First-principles data

| crystal | space group | system | method | remark | result |
|---|---|---|---|---|---|
| ZrBi2SrO6 | R3, #146 | Ge dopant on a Bi site (Ge_Bi) (site 2 of 2), 1 in 8 | r2SCAN+D3(BJ)-ATM | - | net spin moment of the cell 1 μB; largest spin moment on one atom 0.142 μB |
| As2OS2 | P1, #1 | two-dimensional crystal, 1 layer | GW (G0W0@PBEsol) | - | computed band gap 3.83 eV |
| Mg3TiRh4 | R-3m | - | BEEF-vdW | - | density of states within about 0.2 eV of the Fermi level 0.419 states/eV per atom |
| Co5La2B4 | Fmmm, #69 | Ru dopant on a Co site (Ru_Co) (site 1 of 3), 1 in 15 | PET-OMat-S (machine-learned potential) | - | substitution energy -0.32 eV |
| AlAg5 | P-3m1, #164 | - | r2SCAN | - | density of states within about 0.2 eV of the Fermi level 0.254 states/eV per atom |
| MnMg3O4 (100) surface | I4/mmm, #139 | 10.6 Å film | HSE06 | not the ground state | mean distance to the nearest neighbour 2.099 Å; distance between the film's outermost nuclei 8.661 Å; shortest distance between two atoms 2.066 Å |
| ordered Mn3Al0.5Ga0.5 | P4/mmm, #123 | - | PBEsol | - | volume 11.3 Å³/atom |
| LuHOSe (010) surface | P21/m, #11 | 7.8 Å film | WC | doubtful: it includes the strain energy of another functional's geometry | surface energy 0.68 J/m2 |
| YbAuSb | - | (10-10) film, about 8 Å thick | r2SCAN | 4f levels left out | ionization energy 4.44 eV |
| SnAg2 | I4/mmm, #139 | - | OFR2 | doubtful: it includes the strain energy of another functional's geometry | formation energy 0.06 eV/atom |
| FeSeO4 | Pmn21, #31 | - | HSE12 | not the ground state | mean electron effective mass 0.42 m_e |
| SrSnF6 | Fm-3m | (001) surface, 17.5 Å film | PBEsol+D3(BJ) | - | ionization energy 8.90 eV |
| Ir2Rh3Pt2 | C2/m | - | PET-OMAD-S (machine-learned potential) | - | shear modulus (Hill average) 172.5 GPa; Young's modulus (Hill average) 437.8 GPa; highest zone-centre vibration of the computed cell 218.7 cm⁻¹; Poisson's ratio (Hill average) 0.269; longitudinal speed of sound in a polycrystal 5.462 km/s; transverse speed of sound in a polycrystal 3.070 km/s |
| Ca2IrPd3Sn4 | P-4m2 | Mg substituting for Ca, 1 in 8 | PBEsol | - | density of states within about 0.4 eV of the Fermi level 0.442 states/eV per atom |
| Ni6AuAg3Sn2 | P3m1 | - | rev-vdW-DF2 | doubtful | density of states within about 0.4 eV of the Fermi level 0.879 states/eV per atom |
| Ni3N (11-20) surface | P6322, #182 | 6.8 Å film | GAM | doubtful: it includes the strain energy of another functional's geometry | surface energy 1.56 J/m2 |
| In5Y4Ba (101) surface | P4/mmm, #123 | 11.1 Å film | r2SCAN+SOC | doubtful | density of states within about 0.2 eV of the Fermi level 0.761 states/eV per atom |
| V3CoNi2Si3 | P3m1 | - | PBEsol | - | bulk modulus 183 GPa |
| ZnCo3Y4 | Pmm2, #25 | neutral vacancy on the Y sublattice (V_Y) (next to 5 Co and 2 Zn), 32-atom cell | r2SCAN | - | density of states within about 0.4 eV of the Fermi level 0.835 states/eV per atom; spin polarisation near the Fermi level -26.33 %; net spin moment of the cell 6.95 μB; largest spin moment on one atom 1.569 μB |
| Al2GaAsSb2 | Cm, #8 | neutral vacancy on the Al sublattice (V_Al) (next to 1 As and 3 Sb), 36-atom cell | r2SCAN | - | mean outward shift of the defect site's first shell of neighbours -0.200 Å; largest shift of a host atom 0.272 Å |
| GaZnCu2Te4 | I-42m, #121 | neutral vacancy on the Cu sublattice (V_Cu), 32-atom cell, from the pure elements | HSE06 | doubtful: it includes the strain energy of another functional's geometry | formation energy 1.42 eV |
| Na2Te3Mo3O16 | C2 | neutral O vacancy (site 1 of 8), 24-atom cell | HSE06 | - | computed gap between filled and empty levels 2.197 eV |
| 21R-SiC | R3m, #160 | Bi dopant on a Si site (Bi_Si) (site 2 of 7), 14.3% Bi | rev-vdW-DF2 | - | net spin moment of the cell 0.992 μB; largest spin moment on one atom 0.347 μB |
| NiMnSrAs2 (100) surface | I-4m2, #119 | 8.0 Å film | PBEsol+DMFT | - | largest lasting moment of a d shell in the paramagnet 3.117 μB; largest instantaneous moment of a d shell 3.346 μB |